Computed values

Within r2SCAN+rVV10, SiH4 on clean TaC(100) (molecular adsorption, coverage 0.78 nm⁻²) is found to have a shortest bond length between an H atom of the adsorbate and an Ta atom of the surface of 1.97 angstrom, a shortest bond length between an Si atom of the adsorbate and an C atom of the surface of 1.82 angstrom and a largest change in d(Si–H) from the free to the adsorbed molecule of 0.242 angstrom. SiHMe3 adsorbed on bare cubic TaN(100), distorted (molecular adsorption, coverage 0.65 nm⁻²) was studied in rev-vdW-DF2 (remark: the thin slab distorts; the surface is metastable, as it has a lower form; at best metastable, as a reacted form is lower in r2SCAN+rVV10), where its shortest bond length between an H atom of the adsorbate and an Ta atom of the surface equals 2.01 angstrom. Within r2SCAN+rVV10, SiH4 adsorbed on amorphous Ta2O5 with 4.7 OH per nm² (coverage 0.79 per nm², intact) (remark: one small patch, and a learned potential made the glass; the surface is metastable, as it has a lower form) is found to have a shortest bond length between an H atom of the adsorbate and an Ta atom of the surface of 2.60 angstrom and a largest change in d(Si–H) from the free to the adsorbed molecule of 0.013 angstrom.